{"formula": "SiC", "sg": "P63mc, no. 186", "case": "substitutional W on the Si site at the C core of the basal 90° Shockley partial dislocation, 4H polytype, Burgers vector 1/3⟨1-100⟩, line along ⟨11-20⟩, glide plane (0001), core structure: glide set, with the double-period reconstruction, one defect per 12.3 Å of line", "xc": "DFT (r2SCAN)", "remark": "not checked against measurements", "core-site defect level (0/-1) above bulk Ev [eV]": 1.83, "(+2/+1) transition level above the bulk valence band maximum for the defect in bulk material [eV]": 0.76, "(+1/0) transition level above the bulk valence band maximum for the defect in bulk material [eV]": 1.34}